Within MS0, Pt(Pd) (4-fold site) in Pd2Si (space group P31m) (substituted fraction x = 1/18) is found to have a density of states within about 0.4 eV of the Fermi level of 0.212 states/eV per atom.